First-principles data

crystal & space group & method & remark & result \\
\hline
Sc2O2Se & P63/mmc & HSE06+SOC & - & number density of carriers of each sign without doping at 900 K 2.9e+14 cm^-3 \\
GeIr2Se5 & P2/m & HSE06+SOC & - & number density of carriers of each sign without doping at 600 K 8.3e+14 cm^-3 \\
Sn3Ti7O20 & Cmmm & r2SCAN+SOC & - & number density of carriers of each sign without doping at 900 K 3.9e+14 cm^-3 \\
Ca3TeS2 & P-3m1 & r2SCAN+SOC & - & number density of carriers of each sign without doping at 600 K 1.5e+14 cm^-3 \\
AlAuS2 & P63/mmc & r2SCAN+SOC & - & number density of carriers of each sign without doping at 900 K 1.4e+15 cm^-3 \\
CuC2NH2Br & P-1 & HSE06+SOC & - & number density of carriers of each sign without doping at 900 K 2.1e+15 cm^-3 \\
TaO2 & I41/a & r2SCAN+SOC & The undoped crystal's own electrons and holes change the coefficient by 10 μV/K or more up to 10¹⁹ per cm³ at 600 K and up to 10²⁰ at 900 K, and the second set's often at heavier doping and lower temperature too. Those values, of which some even have their sign reversed, hang on the gap, and on giving electrons and holes the same relaxation time. r2SCAN usually makes a gap too narrow. HSE06 gives these bands a gap of 1.32 eV; The holes are so heavy that they may hop rather than move in bands, which the calculation assumes & number density of carriers of each sign without doping at room temperature 8.3e+14 cm^-3 \\
Ba3Te2Se & P-3m1 & HSE06+SOC & - & number density of carriers of each sign without doping at 900 K 2e+14 cm^-3 \\
Al3CuAs2Se2 & P-4m2 & HSE06+SOC & - & number density of carriers of each sign without doping at 900 K 5e+14 cm^-3 \\
Bi4O4Se3 & Amm2 & HSE06+SOC & - & number density of carriers of each sign without doping at room temperature 2.9e+13 cm^-3 \\
Sn4TeS3 & Pm & HSE06+SOC & - & number density of carriers of each sign without doping at room temperature 5.3e+13 cm^-3 \\
PdSrBaO3 & C2/m & HSE06+SOC & - & number density of carriers of each sign without doping at 900 K 1.7e+15 cm^-3 \\
Ag3SbS4 & Pmn21 & HSE06+SOC & - & number density of carriers of each sign without doping at 600 K 2.4e+14 cm^-3 \\
MgSiP2 & Pna21 & r2SCAN+SOC & - & number density of carriers of each sign without doping at 900 K 3.8e+14 cm^-3 \\
SrCa3Si2 & Pmc21 & r2SCAN+SOC & The undoped crystal's own electrons and holes change the coefficient by 10 μV/K or more up to 10¹⁸ per cm³ at 600 K and up to 10¹⁹ at 900 K, and the second set's often at heavier doping and lower temperature too. Those values, of which some even have their sign reversed, hang on the gap, and on giving electrons and holes the same relaxation time. r2SCAN usually makes a gap too narrow. HSE06 gives these bands a gap of 0.81 eV & number density of carriers of each sign without doping at room temperature 5.7e+13 cm^-3 \\
β-ZrI2 & - & HSE06+SOC & - & number density of carriers of each sign without doping at room temperature 2.4e+14 cm^-3 \\
SnSb2Te4 & R-3m & r2SCAN+SOC & The undoped crystal's own electrons and holes change the coefficient by 10 μV/K or more up to 10¹⁸ per cm³ at 300 K, up to 10¹⁹ at 600 K and up to 10²⁰ at 900 K, and the second set's often at heavier doping and lower temperature too. Those values hang on the gap, and on giving electrons and holes the same relaxation time. r2SCAN usually makes a gap too narrow. HSE06 gives these bands a gap of 0.12 eV & number density of carriers of each sign without doping at room temperature 4.1e+17 cm^-3 \\
InTe & R3m & r2SCAN+SOC & The undoped crystal's own electrons and holes change the coefficient by 10 μV/K or more up to 10¹⁸ per cm³ at 900 K, and the second set's often at heavier doping and lower temperature too. Those values hang on the gap, and on giving electrons and holes the same relaxation time. r2SCAN usually makes a gap too narrow. HSE06 gives these bands a gap of 0.90 eV & number density of carriers of each sign without doping at room temperature 3.1e+13 cm^-3 \\
InCuSeS & I212121 & HSE06+SOC & - & number density of carriers of each sign without doping at 900 K 8e+16 cm^-3 \\
Hf5Ba6S16 & I4/mmm & HSE06+SOC & - & number density of carriers of each sign without doping at 600 K 2.4e+14 cm^-3 \\
SrBa5Te6 & C2/m & HSE06+SOC & - & number density of carriers of each sign without doping at 900 K 2.7e+14 cm^-3 \\
UK4O5 & P-1 & r2SCAN+SOC & The holes are so heavy that they may hop rather than move in bands, which the calculation assumes & number density of carriers of each sign without doping at 900 K 5.1e+15 cm^-3 \\
ZnO & P63mc & r2SCAN+SOC & The undoped crystal's own electrons and holes change the coefficient by 10 μV/K or more up to 10¹⁸ per cm³ at 900 K, and the second set's often at heavier doping and lower temperature too. Those values hang on the gap, and on giving electrons and holes the same relaxation time. r2SCAN usually makes a gap too narrow. HSE06 gives these bands a gap of 2.45 eV & number density of carriers of each sign without doping at 600 K 6.2e+14 cm^-3 \\
Se2S & P21 & HSE06+SOC & - & number density of carriers of each sign without doping at 900 K 3.6e+14 cm^-3 \\
CuMg14AlO16 & Pmmm & r2SCAN+SOC & The undoped crystal's own electrons and holes change the coefficient by 10 μV/K or more up to 10¹⁸ per cm³ at 900 K, and the second set's often at heavier doping and lower temperature too. Those values hang on the gap, and on giving electrons and holes the same relaxation time. r2SCAN usually makes a gap too narrow. HSE06 gives these bands a gap of 2.64 eV & number density of carriers of each sign without doping at 600 K 8.6e+14 cm^-3 \\
half-Heusler FeTaSb & - & HSE06+SOC & - & number density of carriers of each sign without doping at 900 K 1.7e+16 cm^-3 \\
LaI3 & Cmcm & r2SCAN+SOC & - & number density of carriers of each sign without doping at 900 K 6.9e+14 cm^-3 \\
MoS2 & P63/mmc & r2SCAN+SOC & - & number density of carriers of each sign without doping at 600 K 4.6e+14 cm^-3 \\
ZrSrSe3 & Pnma & HSE06+SOC & - & number density of carriers of each sign without doping at room temperature 1.4e+13 cm^-3 \\
C14H12CdN8S2 & P-1 & r2SCAN+SOC & The holes are so heavy that they may hop rather than move in bands, which the calculation assumes & number density of carriers of each sign without doping at 900 K 3.5e+15 cm^-3 \\
Al2WO6 & P42/mnm & r2SCAN+SOC & - & number density of carriers of each sign without doping at 900 K 6.2e+14 cm^-3 \\
Bi2WO6 & P42/mnm & HSE06+SOC & - & number density of carriers of each sign without doping at 900 K 3e+14 cm^-3 \\